First-principles data

| Crystal | Space group | System | Theory | Remark | Result |
|---|---|---|---|---|---|
| trigonal Pt2Al3 | P-3m1 | randomly distributed Al vacancies, 10% of Al sites, equivalent to 6.0 per 100 total lattice sites | r2SCAN on PBEsol geometries | - | N(EF) 0.27 states/(eV atom) |
| cubic iridium (Ir) | Fm-3m | freestanding (100) thin film (t = 1.16 nm), slab of 6 atomic layers, ordered F adlayer (6.7 atoms/nm²) on the top surface | DFT (r2SCAN) | - | density of states at the Fermi energy per conductor atom 0.893 states/(eV atom) |
| cubic columbium (Nb) | Im-3m | free-standing wire, 1.06 nm across and running along [100],, periodic cell containing 16 atoms | PBEsol + non-self-consistent spin-orbit coupling on rescaled r2SCAN geometries | run without spin, though it may be magnetic | N(EF) 1.39 states/(eV atom) |
| MoP | P-6m2 | free-standing 0.8 nm thick (0001) film, 5 atomic layers, both faces Mo-terminated, with 5.5 F atoms/nm² adsorbed in an ordered layer on the top face | RPBE on rescaled r2SCAN geometries | - | density of states at the Fermi energy per conductor atom 1.11 states/(eV atom) |